Calculations on the gas-phase reaction Sc(tfac)3 → Sc(tfac)2 + tfac (tfac: trifluoroacetylacetonato) with PBE0-D3(BJ) yield a min. d(Sc-O) to the dissociating ligand, reactant structure of 2.088 Å, a longest Sc-O contact to the leaving ligand before dissociation, in the reactant of 2.092 Å, a total Mayer-Wiberg bond order to the leaving ligand of 0.84, a Bader fragment charge of the leaving ligand before dissociation of -0.75 e and a De to unrelaxed fragments of 596 kJ mol⁻¹.